According to DFT-r2SCAN, BiInS4Zn (Imma, #74) has a Bi-site Vzz of -3.48 ×10²¹ V/m², a Bi quadrupolar asymmetry parameter ηQ of 0.07, an abs(CQ) for Bi of 35.5 MHz, a max. NQR freq. (Bi) of 5.92 MHz, a Zn-site Vzz of 0.27 ×10²¹ V/m² and a Zn quadrupolar asymmetry parameter ηQ of 0.86. According to DFT-r2SCAN, Au4CaZn (Cmcm, #63) has a Ca-site Vzz of -1.48 ×10²¹ V/m², a Ca quadrupolar asymmetry parameter ηQ of 0.65, an abs(CQ) for Ca of 1.46 MHz, a max. NQR freq. (Ca) of 0.299 MHz, a Zn-site Vzz of 3.40 ×10²¹ V/m² and a Zn quadrupolar asymmetry parameter ηQ of 0.22. According to r2SCAN+rVV10, PaScSe4Tl2 (P2/m, #10) has a Sc-site Vzz of 0.23 ×10²¹ V/m², a Sc quadrupolar asymmetry parameter ηQ of 0.87, an abs(CQ) for Sc of 1.24 MHz and a max. NQR freq. (Sc) of 0.245 MHz. At the DFT-r2SCAN level, As2Hf2Ni (P6_3/mmc, #194) shows a Hf-site Vzz of -2.94 ×10²¹ V/m², a Hf quadrupolar asymmetry parameter ηQ of 0.00, an abs(CQ) for Hf of 240 MHz, a max. NQR freq. (Hf) of 51.4 MHz, a Ni-site Vzz of -1.99 ×10²¹ V/m² and a Ni quadrupolar asymmetry parameter ηQ of 0.00. At the r2SCAN+rVV10 level, C30H24F6N8O8S2Zn (P-1, #2) shows a Zn-site Vzz of -10.6 ×10²¹ V/m², a Zn quadrupolar asymmetry parameter ηQ of 0.34, an abs(CQ) for Zn of 31.2 MHz, a max. NQR freq. (Zn) of 9.16 MHz, a S-site Vzz of 2.10 ×10²¹ V/m² and a S quadrupolar asymmetry parameter ηQ of 0.74. At the DFT-r2SCAN level, Zr4BiAsP2 (P-6m2) shows a Bi-site Vzz of -15.2 ×10²¹ V/m², a Bi quadrupolar asymmetry parameter ηQ of 0.00, an abs(CQ) for Bi of 155 MHz, a max. NQR freq. (Bi) of 25.9 MHz, an As-site Vzz of -1.74 ×10²¹ V/m² and an As quadrupolar asymmetry parameter ηQ of 0.00. According to DFT-r2SCAN, YSc5Al6 (Immm) has an Y-site Vzz of -0.82 ×10²¹ V/m² and an Y quadrupolar asymmetry parameter ηQ of 0.78. At the r2SCAN+rVV10 level, GdS4SiTl (P2_1, #4) shows a Si-site Vzz of -1.17 ×10²¹ V/m² and a Si quadrupolar asymmetry parameter ηQ of 0.51. At the DFT-r2SCAN level, AlCuLaPt2 (I-4m2, #119) shows a La-site Vzz of 8.55 ×10²¹ V/m², a La quadrupolar asymmetry parameter ηQ of 0.00, an abs(CQ) for La of 42.6 MHz, a max. NQR freq. (La) of 9.13 MHz, a Cu-site Vzz of 0.42 ×10²¹ V/m² and a Cu quadrupolar asymmetry parameter ηQ of 0.00. According to r2SCAN+U, CrO6Sr2U (P2_1/c, #14) has a Sr-site Vzz of -4.19 ×10²¹ V/m², a Sr quadrupolar asymmetry parameter ηQ of 0.54, an abs(CQ) for Sr of 30.9 MHz, a max. NQR freq. (Sr) of 5.03 MHz, a Cr-site Vzz of -0.143 ×10²¹ V/m² and a Cr quadrupolar asymmetry parameter ηQ of 0.51. At the r2SCAN+U level, Pb8MnFe2F24 (P21/c) shows a Mn-site Vzz of -2.99 ×10²¹ V/m², a Mn quadrupolar asymmetry parameter ηQ of 0.71, an abs(CQ) for Mn of 23.9 MHz, a max. NQR freq. (Mn) of 6.63 MHz, a Fe-site Vzz of -1.48 ×10²¹ V/m² and a Fe quadrupolar asymmetry parameter ηQ of 0.44. According to DFT-r2SCAN, K4Mo4O16Th (I4_1/a, #88) has a K-site Vzz of 2.29 ×10²¹ V/m², a K quadrupolar asymmetry parameter ηQ of 0.58, an abs(CQ) for K of 3.34 MHz, a max. NQR freq. (K) of 1.76 MHz, a Th-site Vzz of -26.4 ×10²¹ V/m² and a Th quadrupolar asymmetry parameter ηQ of 0.00. At the r2SCAN+rVV10 level, I5Sr5Tl (C2/m, #12) shows a Tl-site Vzz of 10.9 ×10²¹ V/m² and a Tl quadrupolar asymmetry parameter ηQ of 0.23. At the r2SCAN+U level, F7KTi2 (P2/m, #10) shows a K-site Vzz of -2.05 ×10²¹ V/m², a K quadrupolar asymmetry parameter ηQ of 0.60, an abs(CQ) for K of 2.98 MHz, a max. NQR freq. (K) of 1.58 MHz, a Ti-site Vzz of 7.27 ×10²¹ V/m² and a Ti quadrupolar asymmetry parameter ηQ of 0.08. At the r2SCAN+rVV10 level, BeSc6Br10 (P-1) shows a Be-site Vzz of -0.034 ×10²¹ V/m², a Be quadrupolar asymmetry parameter ηQ of 0.63, an abs(CQ) for Be of 0.044 MHz and a max. NQR freq. (Be) of 0.023 MHz. At the r2SCAN+U+rVV10 level, Br5ClRb2W (Fmm2, #42) shows a Rb-site Vzz of 1.28 ×10²¹ V/m², a Rb quadrupolar asymmetry parameter ηQ of 0.13, an abs(CQ) for Rb of 4.12 MHz, a max. NQR freq. (Rb) of 2.06 MHz, a W-site Vzz of -25.5 ×10²¹ V/m² and a W quadrupolar asymmetry parameter ηQ of 0.32. At the r2SCAN+rVV10 level, chalcopyrite-ordered AsGa2Sb shows a Ga-site Vzz of -0.44 ×10²¹ V/m², a Ga quadrupolar asymmetry parameter ηQ of 0.19, an abs(CQ) for Ga of 1.81 MHz, a max. NQR freq. (Ga) of 0.912 MHz, a Sb-site Vzz of -0.80 ×10²¹ V/m² and a Sb quadrupolar asymmetry parameter ηQ of 0.00. According to DFT-r2SCAN, GaSi2Sr2 (C2/m, #12) has a Ga-site Vzz of 2.99 ×10²¹ V/m², a Ga quadrupolar asymmetry parameter ηQ of 0.59, an abs(CQ) for Ga of 12.4 MHz and a max. NQR freq. (Ga) of 6.54 MHz. At the r2SCAN+rVV10 level, K2LaUS4 (P2/m) shows a La-site Vzz of 6.01 ×10²¹ V/m², a La quadrupolar asymmetry parameter ηQ of 0.11, an abs(CQ) for La of 29.9 MHz and a max. NQR freq. (La) of 6.41 MHz. According to r2SCAN+U+rVV10, tolbachite (CuCl2) (C2/m) has a Cu-site Vzz of -13.2 ×10²¹ V/m², a Cu quadrupolar asymmetry parameter ηQ of 0.03, an abs(CQ) for Cu of 70.3 MHz, a max. NQR freq. (Cu) of 35.2 MHz, a Cl-site Vzz of -10.9 ×10²¹ V/m² and a Cl quadrupolar asymmetry parameter ηQ of 0.33. According to r2SCAN+U+rVV10, Br6CsKMo (P312, #149) has a Br-site Vzz of 28.3 ×10²¹ V/m², a Br quadrupolar asymmetry parameter ηQ of 0.23, an abs(CQ) for Br of 211 MHz and a max. NQR freq. (Br) of 106 MHz. According to DFT-r2SCAN, Ca4Ni2RuC5 (C2/m) has a Ni-site Vzz of 7.24 ×10²¹ V/m², a Ni quadrupolar asymmetry parameter ηQ of 0.31, an abs(CQ) for Ni of 28.4 MHz, a max. NQR freq. (Ni) of 14.4 MHz, a Ru-site Vzz of -19.8 ×10²¹ V/m² and a Ru quadrupolar asymmetry parameter ηQ of 0.92. At the DFT-r2SCAN level, As2CPTi4 (P-3m1, #164) shows a C-site Vzz of 0.26 ×10²¹ V/m², a C quadrupolar asymmetry parameter ηQ of 0.00, an As-site Vzz of -4.68 ×10²¹ V/m², an As quadrupolar asymmetry parameter ηQ of 0.00, an abs(CQ) for As of 35.2 MHz and a max. NQR freq. (As) of 17.6 MHz. According to DFT-r2SCAN, CoNiPt4 (P4/mmm, #123) has a Co-site Vzz of -6.33 ×10²¹ V/m², a Co quadrupolar asymmetry parameter ηQ of 0.00, an abs(CQ) for Co of 64.3 MHz, a max. NQR freq. (Co) of 13.8 MHz, a Ni-site Vzz of 4.07 ×10²¹ V/m² and a Ni quadrupolar asymmetry parameter ηQ of 0.00.